DFT results

DFT-PBEsol gives Co2Cu (P-3m1) ((0001)-plane biaxial strain: -1%) a net magnetic moment μ of 1.04 μB/atom. DFT-PBE gives Mn4SeTe3 (R-3m) (+1.5% uniaxial deformation along [0001], cell otherwise fixed) a net magnetic moment μ of 0.00 μB/atom. rSCAN predicts that CoNi2Cu (Cmmm) has a net magnetic moment μ of 0.74 μB/atom. RPBE gives N2VZr (P-3m1) a net magnetic moment μ of 0.34 μB/atom. DFT-PBEsol predicts that AlCoCuRu (I-4m2) has a net magnetic moment μ of 0.42 μB/atom. DFT-r2SCAN predicts that FeLiO4Sb (Imma) has a net magnetic moment μ of 0.00 μB/atom. DFT-HSE06 gives AlBi2FeSe6 (R3) a net magnetic moment μ of 0.50 μB/atom. DFT-PBE predicts that Ca7Ge13Ni4 (P4/m) has a net magnetic moment μ of 0.00 μB/atom. DFT-PBEsol predicts that CeTe (Fm-3m) has a net magnetic moment μ of 0.44 μB/atom. PBE+U gives Rb6Fe2O5 (Cm) a net magnetic moment μ of 0.00 μB/atom. PBE+U predicts that CaLa2FeO6 (R-3) has a net magnetic moment μ of 0.40 μB/atom. DFT-PBEsol predicts that BaFe2HfO6 (R3) (-3.6% (0001) biaxial strain, out-of-plane dimension fixed) has a net magnetic moment μ of 0.00 μB/atom. DFT-PBE predicts that Fe5Ni2 (C2/m) (-1.2% biaxial strain in the (001) plane) has a net magnetic moment μ of 1.98 μB/atom. DFT (LDA) predicts that Cu4Ni3 (C2/m) (uniaxial [010] strain of +1.5%) has a net magnetic moment μ of 0.00 μB/atom. DFT-PBEsol predicts that K2NiF4-type O4RuSr2 has a net magnetic moment μ of 0.03 μB/atom. LAK predicts that Co2RuSi (Fm-3m) (keeping the Co2FeSi lattice) has a net magnetic moment μ of 1.27 μB/atom.